When AlAuS2 [P63/mmc] is calculated with PET-OMat-S (machine-learned potential), the energy of formation is -0.73 eV per atom.